Crystal & Symmetry & Method & Unscreened free-electron (Drude) plasma energy [eV] & Lowest-energy plasmon [eV] & Absorptance averaged over the solar spectrum in the opaque limit [%] & VLT (10 nm film) [%] & avg. Im ε_inter for λ from 800 to 2500 nm \\
\hline
CoMn₅S₈ & F-43m & r2SCAN & 1.75 & 20.24 & 63 & 45 & 16 \\